Calculated properties

Formula  Symmetry  System  Method  Remark  Surface energy [J/m²]  experiment
rhombohedral CsNaF₂(112̄0) surface  R3̄m, no. 166  9.5 Å thick film  vdW-DF-cx  doubtful: it includes the strain energy of another functional's geometry  0.36  -
brookite titanium(IV) oxide(0 1 0) surface  Pbca, no. 61  9.2 Å thick film  SevenNet-0 (machine-learned potential)  -  0.75  TiO2 (brookite, Pbca): mean surface energy 1 J/m² (calorimetry)
orthorhombic VCr₃B₃C(0 1 0) surface  Amm2, no. 38  4.4 Å thick film  DFT-PBEsol  doubtful  4.12  -
rock salt titanium(III) nitride(0 0 1) surface  -  6.4 Å thick film  DFT (LDA)  -  1.75  -
Ga3Al2P4As  Cm  (010) surface, 7.8 Å film  DFT-r2SCAN  doubtful: it includes the strain energy of another functional's geometry  0.90  -
hexagonal Na₂MgSn(101̄0) surface  P6₃/mmc, no. 194  8.7 Å thick film  DFT-PBEsol  -  0.70  -
orthorhombic WTiO₄(0 1 0) surface  Cmmm, no. 65  3.5 Å thick film  DFT (LDA)  doubtful: it includes the strain energy of another functional's geometry  1.31  -
monoclinic PtNiGe₂(0 1 0) surface  P2₁/m, no. 11  3.6 Å thick film  PET-OMat-S (machine-learned potential)  -  0.82  -